Calculated properties

Task: estimate the r²SCAN result for KMgZn₃Bi₃ in R3m (remark: doubtful: the cell and its end members may not have kept one structure).
Answer: energy of mixing from KMg4Bi3 and KZn4Bi3 in the R-3m structure -11.19 meV/atom